Cr4TiZr (P-3m1); r2SCAN meta-GGA; closest Cr–Cr contact distance 2.41 angstrom; first-neighbor distance r(Ti–Cr) 2.75 angstrom; first-neighbor distance r(Zr–Cr) 2.94 angstrom
InMgRh4Zn2 (P4/mmm); r2SCAN meta-GGA; first-neighbor distance r(Mg–Rh) 2.64 angstrom; first-neighbor distance r(Rh–Zn) 2.64 angstrom; first-neighbor distance r(Rh–In) 2.67 angstrom
InO6Ra2Ta (Fm-3m); r2SCAN meta-GGA; first-neighbor distance r(Ta–O) 2.00 angstrom; first-neighbor distance r(In–O) 2.20 angstrom; first-neighbor distance r(Ra–O) 2.97 angstrom
B8CrV11 (P2/m); r2SCAN meta-GGA; closest B–B contact distance 1.79 angstrom; first-neighbor distance r(V–B) 2.25 angstrom; first-neighbor distance r(Cr–B) 2.28 angstrom
Pd2Rh7Y3 (R-3m); r2SCAN meta-GGA; closest Rh–Rh contact distance 2.60 angstrom; first-neighbor distance r(Rh–Pd) 2.67 angstrom; first-neighbor distance r(Y–Rh) 2.99 angstrom; first-neighbor distance r(Y–Pd) 3.02 angstrom
Br8Cd3Mn (R-3m); r²SCAN+U+rVV10; first-neighbor distance r(Mn–Br) 2.71 angstrom; first-neighbor distance r(Cd–Br) 2.77 angstrom
MgFe2PdO6 (R3); r²SCAN+U; first-neighbor distance r(Fe–O) 1.95 angstrom; first-neighbor distance r(Pd–O) 2.01 angstrom; first-neighbor distance r(Mg–O) 2.02 angstrom
CoNi (P4/nmm); r2SCAN meta-GGA; closest Co–Co contact distance 2.46 angstrom; first-neighbor distance r(Co–Ni) 2.46 angstrom
C10H4N4S2 (P21/c); r²SCAN+rVV10; first-neighbor distance r(C–H) 1.08 angstrom; first-neighbor distance r(C–N) 1.34 angstrom; closest C–C contact distance 1.36 angstrom; first-neighbor distance r(N–S) 1.61 angstrom
Ba10CaCu15O35Y4 (P-1); r2SCAN meta-GGA; first-neighbor distance r(Cu–O) 1.85 angstrom; first-neighbor distance r(Y–O) 2.36 angstrom; first-neighbor distance r(Ca–O) 2.45 angstrom; first-neighbor distance r(Ba–O) 2.72 angstrom
Cl6K2NpTl (P21/c); r²SCAN+U; first-neighbor distance r(Np–Cl) 2.75 angstrom; first-neighbor distance r(Tl–Cl) 3.12 angstrom; first-neighbor distance r(K–Cl) 3.14 angstrom
Sr2AgFe2N3 (C2/c); r2SCAN meta-GGA; first-neighbor distance r(Fe–N) 1.86 angstrom; first-neighbor distance r(Ag–N) 2.21 angstrom; first-neighbor distance r(Sr–N) 2.58 angstrom
AlCsTe3 (P21/c); r²SCAN+rVV10; first-neighbor distance r(Al–Te) 2.61 angstrom; first-neighbor distance r(Cs–Te) 3.84 angstrom
La6Ru2PdBr3 (C2/m); r²SCAN+rVV10; first-neighbor distance r(La–Ru) 2.62 angstrom; first-neighbor distance r(La–Pd) 2.91 angstrom; first-neighbor distance r(La–Br) 3.27 angstrom
CaIn9Y2 (P4/mmm); r2SCAN meta-GGA; first-neighbor distance r(Y–In) 3.25 angstrom; first-neighbor distance r(Ca–In) 3.27 angstrom; closest In–In contact distance 3.27 angstrom
Na2Ni3O5 (P-1); r²SCAN+U; first-neighbor distance r(Ni–O) 1.89 angstrom; first-neighbor distance r(Na–O) 2.21 angstrom
NbScZr2 (P4/mmm); r2SCAN meta-GGA; first-neighbor distance r(Zr–Nb) 2.94 angstrom; first-neighbor distance r(Sc–Zr) 3.21 angstrom
Co2LaY (Amm2); r2SCAN meta-GGA; closest Co–Co contact distance 2.25 angstrom; first-neighbor distance r(Y–Co) 2.84 angstrom; first-neighbor distance r(La–Co) 3.07 angstrom
BaGeP2 (C2/c); r²SCAN+rVV10; first-neighbor distance r(Ge–P) 2.32 angstrom; first-neighbor distance r(Ba–P) 3.15 angstrom
CdCl8Cs3K3 (R-3m); r²SCAN+rVV10; first-neighbor distance r(Cd–Cl) 2.68 angstrom; first-neighbor distance r(K–Cl) 3.09 angstrom; first-neighbor distance r(Cs–Cl) 3.39 angstrom
AsLa6P2S3 (C2/m); r²SCAN+rVV10; first-neighbor distance r(La–P) 2.96 angstrom; first-neighbor distance r(La–S) 2.98 angstrom; first-neighbor distance r(La–As) 3.00 angstrom
FeNi12Rh5 (Cmmm); r2SCAN meta-GGA; closest Ni–Ni contact distance 2.46 angstrom; first-neighbor distance r(Fe–Rh) 2.51 angstrom; first-neighbor distance r(Ni–Rh) 2.53 angstrom
K2S6Sb2U (C2/m); r²SCAN+rVV10; first-neighbor distance r(U–S) 2.68 angstrom; first-neighbor distance r(Sb–S) 2.70 angstrom; first-neighbor distance r(K–S) 3.18 angstrom
K3SrNp2O9 (P3m1); r²SCAN+U; first-neighbor distance r(Np–O) 1.95 angstrom; first-neighbor distance r(Sr–O) 2.41 angstrom; first-neighbor distance r(K–O) 2.99 angstrom
AlRuY4 (C2/c); r2SCAN meta-GGA; first-neighbor distance r(Y–Ru) 2.77 angstrom; first-neighbor distance r(Y–Al) 3.13 angstrom
CoFeP6 (C2/m); r2SCAN meta-GGA; first-neighbor distance r(Co–P) 2.22 angstrom; first-neighbor distance r(Fe–P) 2.24 angstrom
HfSc3Zr4 (Pmn21); r2SCAN meta-GGA; first-neighbor distance r(Hf–Zr) 3.15 angstrom; closest Zr–Zr contact distance 3.15 angstrom; first-neighbor distance r(Sc–Zr) 3.16 angstrom; closest Sc–Sc contact distance 3.17 angstrom
AsCaSY (R3m); r2SCAN meta-GGA; first-neighbor distance r(Y–As) 2.83 angstrom; first-neighbor distance r(Y–S) 2.88 angstrom; first-neighbor distance r(Ca–S) 2.93 angstrom
ZrNbAl2 (Pnma); r2SCAN meta-GGA; closest Al–Al contact distance 2.62 angstrom; first-neighbor distance r(Nb–Al) 2.77 angstrom; first-neighbor distance r(Zr–Al) 2.82 angstrom
C14H18N4Se2 (P-1); r²SCAN+rVV10; first-neighbor distance r(C–H) 1.08 angstrom; first-neighbor distance r(C–N) 1.33 angstrom; first-neighbor distance r(C–Se) 1.93 angstrom
Ba3O9Tc2Y (P63/mmc); r2SCAN meta-GGA; first-neighbor distance r(Tc–O) 1.94 angstrom; first-neighbor distance r(Y–O) 2.22 angstrom; first-neighbor distance r(Ba–O) 2.82 angstrom
IrSb5Zr10 (I422); r2SCAN meta-GGA; first-neighbor distance r(Ir–Sb) 2.80 angstrom; closest Zr–Zr contact distance 2.80 angstrom; first-neighbor distance r(Zr–Ir) 2.90 angstrom; first-neighbor distance r(Zr–Sb) 2.92 angstrom